Crystal & Symmetry & Method & Result \\
\hline
BaMnRhAs2 & I-4m2 & DFT-r2SCAN & d$_{NN}$(Mn–As) 2.48 Å; d$_{NN}$(Rh–As) 2.48 Å; d$_{NN}$(Ba–As) 3.44 Å \\
LaCoNi$_4$ & No. 65 & DFT-r2SCAN & d$_{NN}$(Co–Ni) 2.39 Å; d$_{NN}$(La–Ni) 2.87 Å \\
CH$_6$Cl$_3$HgN & No. 145 & r2SCAN+rVV10 & d$_{NN}$(N–H) 1.02 Å; d$_{NN}$(H–C) 1.09 Å; d$_{NN}$(H–Cl) 2.20 Å; d$_{NN}$(Hg–Cl) 2.37 Å \\
Sr$_2$MnO$_3$Br & No. 129 & r2SCAN+U+rVV10 & d$_{NN}$(Mn–O) 1.96 Å; d$_{NN}$(Sr–O) 2.43 Å; d$_{NN}$(Sr–Br) 3.10 Å \\
V$_4$Ir$_5$Al & No. 123 & DFT-r2SCAN & d$_{NN}$(Ir–Al) 2.59 Å; d$_{NN}$(V–Ir) 2.64 Å \\
RbTlCo$_2$Br$_8$ & No. 2 & r2SCAN+U+rVV10 & d$_{NN}$(Co–Br) 2.31 Å; d$_{NN}$(Tl–Br) 3.26 Å; d$_{NN}$(Rb–Br) 3.56 Å \\
Sc$_2$CoPt$_3$Si$_4$ & No. 115 & DFT-r2SCAN & d$_{NN}$(Pt–Si) 2.36 Å; d$_{NN}$(Co–Si) 2.38 Å; d$_{NN}$(Sc–Si) 2.91 Å \\
AgCu$_3$Cr$_8$Se$_{16}$ & No. 160 & DFT-r2SCAN & d$_{NN}$(Cu–Se) 2.37 Å; d$_{NN}$(Cr–Se) 2.50 Å; d$_{NN}$(Ag–Se) 2.52 Å \\
Ba$_2$CdPuO$_6$ & No. 14 & DFT-r2SCAN & d$_{NN}$(Pu–O) 2.06 Å; d$_{NN}$(Cd–O) 2.28 Å; d$_{NN}$(Ba–O) 2.70 Å \\
FeCoNiIr & No. 47 & DFT-r2SCAN & d$_{NN}$(Co–Ir) 2.56 Å; d$_{NN}$(Fe–Ni) 2.56 Å \\
RhV$_3$S$_8$ & No. 5 & r2SCAN+rVV10 & d$_{NN}$(V–S) 2.19 Å; d$_{NN}$(Rh–S) 2.38 Å \\
CuTaNbTe$_4$ & No. 6 & DFT-r2SCAN & d$_{NN}$(Cu–Te) 2.57 Å; d$_{NN}$(Nb–Te) 2.74 Å; d$_{NN}$(Ta–Te) 2.76 Å \\
Tb4ZrAl15 & R-3m & DFT-r2SCAN & shortest Al–Al bond length 2.74 Å; d$_{NN}$(Tb–Al) 2.95 Å; d$_{NN}$(Zr–Al) 2.99 Å \\
Y$_2$Pt$_{12}$Si$_7$ & No. 147 & DFT-r2SCAN & d$_{NN}$(Pt–Si) 2.37 Å; d$_{NN}$(Y–Pt) 3.07 Å \\
InGaUBr$_6$ & No. 163 & r2SCAN+U & d$_{NN}$(U–Br) 2.80 Å; d$_{NN}$(Ga–Br) 3.09 Å; d$_{NN}$(In–Br) 3.30 Å \\
TiTaMo & No. 156 & DFT-r2SCAN & d$_{NN}$(Ta–Mo) 2.72 Å; d$_{NN}$(Ti–Mo) 2.73 Å \\
Cs$_3$Ce$_2$YSe$_6$ & No. 12 & r2SCAN+rVV10 & d$_{NN}$(Y–Se) 2.90 Å; d$_{NN}$(Ce–Se) 2.99 Å; d$_{NN}$(Cs–Se) 3.58 Å \\
ordered Hf$_{0.5}$Ti$_{0.5}$O$_2$ & No. 88 & DFT-r2SCAN & d$_{NN}$(Ti–O) 1.85 Å; d$_{NN}$(Hf–O) 2.13 Å \\
NH$_4$FeCl$_4$ & No. 88 & r2SCAN+U+rVV10 & d$_{NN}$(N–H) 1.03 Å; d$_{NN}$(Fe–Cl) 2.21 Å \\
Y$_{10}$Mg$_3$Ni & No. 194 & DFT-r2SCAN & d$_{NN}$(Y–Ni) 2.76 Å; d$_{NN}$(Y–Mg) 3.12 Å \\
K$_2$ReCl$_4$F$_2$ & No. 139 & r2SCAN+rVV10 & d$_{NN}$(Re–F) 1.95 Å; d$_{NN}$(Re–Cl) 2.36 Å; d$_{NN}$(K–Cl) 3.26 Å \\
Rb2TiSe3 & P-1 & r2SCAN+rVV10 & d$_{NN}$(Ti–Se) 2.33 Å; d$_{NN}$(Rb–Se) 3.42 Å \\
K$_2$HfTeSe$_2$ & No. 63 & r2SCAN+rVV10 & d$_{NN}$(Hf–Se) 2.62 Å; d$_{NN}$(Hf–Te) 2.67 Å; d$_{NN}$(K–Se) 3.31 Å \\
SrVSeO$_6$ & No. 163 & DFT-r2SCAN & d$_{NN}$(Se–O) 1.81 Å; d$_{NN}$(V–O) 1.91 Å; d$_{NN}$(Sr–O) 2.54 Å \\